First-principles data

Crystal; System; Method; Remark; ⁶⁷Zn quadrupolar coupling constant C_Q [MHz]
amorphous phase of InGaZnO₄ (270 K/ps quench); Zn atom (bonded to 5 O at 1.97 to 2.26 Å), pristine structure from quench run 8; r²SCAN with semicore states; "such values missed their lab check; a learned potential made the glass"; 20.1